Computed values

CdHgIn2Al2O8 (Pm, No. 6) was studied in PBE, where its average nearest-neighbor distance around Hg (CN = 4) equals 2.247 Å and its average nearest-neighbor distance around Cd (CN = 4) equals 2.196 Å.

HgZn2O3 (Cm, No. 8) was studied in PBEsol, where its average nearest-neighbor distance around Hg (CN = 4) equals 2.231 Å.

Cd4ZnHg3Se8 (Cm, No. 8) was studied in PBE, where its average nearest-neighbor distance around Hg (CN = 4) equals 2.703 Å and its average nearest-neighbor distance around Zn (CN = 4) equals 2.518 Å.

Cs4ZnHgCl8 (Pm, No. 6) was studied in PBEsol, where its average nearest-neighbor distance around Hg (CN = 4) equals 2.494 Å and its average nearest-neighbor distance around Zn (CN = 4) equals 2.263 Å.

Mg2Cd2ZnHgTe6 (C2, No. 5) was studied in LDA, where its average nearest-neighbor distance around Hg (CN = 4) equals 2.794 Å and its average nearest-neighbor distance around Zn (CN = 4) equals 2.612 Å.

Hg3S2Se (Cm, No. 8) was studied in PBEsol, where its average nearest-neighbor distance around Hg (CN = 4) equals 2.582 Å.